Al1 Co1 Cu1 [F-43m] was studied in PBE, where its density of states within about 0.2 eV of the Fermi level equals 1.023 states/eV per atom, its mean Fermi velocity equals 2.585 10⁵ m/s, its spin polarisation near the Fermi level equals -40.62 % and its largest spin moment on one atom equals 0.668 μB.
Au1 Bi2 Sb2 [Aea2] (at the lattice parameters of AuSn2Sb2) was studied in PBEsol (remark: doubtful), where its density of states within about 0.2 eV of the Fermi level equals 0.481 states/eV per atom.
Within revPBE, Co1 Ni1 Pt2 [Pmmm] (+3% biaxial (100) strain at constant perpendicular cell length) is found to have a density of states within about 0.2 eV of the Fermi level of 1.171 states/eV per atom, a mean Fermi velocity of 3.100 10⁵ m/s, a spin polarisation near the Fermi level of -61.83 % and a largest spin moment on one atom of 2.003 μB.
Within PBE+D3(BJ), C3 Ge2 Si5 [I-4m2] is found to have a density of states within about 0.2 eV of the Fermi level of 0.207 states/eV per atom.
Ag3 Pd1 [I4/mmm] was studied in PBE, where its density of states within about 0.2 eV of the Fermi level equals 0.291 states/eV per atom and its mean Fermi velocity equals 10.03 10⁵ m/s.
Ge1 Ir2 Pd2 Si3 [Pm] was studied in vdW-DF-cx, where its density of states within about 0.2 eV of the Fermi level equals 0.240 states/eV per atom.
C4 Nb1 Ti1 W2 [Pmm2] (under an applied pressure of 5 GPa) was studied in LAK, where its density of states within about 0.2 eV of the Fermi level equals 0.499 states/eV per atom.
Within TPSS, Co3 Cu1 Ni3 Pt1 [P-4m2] is found to have a density of states within about 0.2 eV of the Fermi level of 1.046 states/eV per atom, a spin polarisation near the Fermi level of -67.98 % and a largest spin moment on one atom of 1.800 μB.
Within PBE, ordered Si0.5Sn0.5 [P63/mmc] is found to have a density of states within about 0.2 eV of the Fermi level of 0.513 states/eV per atom and an energy relative to the P-3m1 structure of 144.6 meV/atom.
Within PBE, C1 Nb1 Si1 W1 [Pmm2] is found to have a density of states within about 0.2 eV of the Fermi level of 0.449 states/eV per atom and a mean Fermi velocity of 4.046 10⁵ m/s.
Ni2In2Bi [P3m1] was studied in LDA (VWN), where its density of states within about 0.2 eV of the Fermi level equals 0.550 states/eV per atom.
Within r2SCAN, C3 Hf2 N1 Zr2 [R-3m] ((0001)-plane biaxial strain: -0.5%) is found to have a density of states within about 0.2 eV of the Fermi level of 0.140 states/eV per atom, an energy relative to the unstrained cell of 1.229 meV/atom and a mean in-plane stress, positive in tension of -2.943 GPa.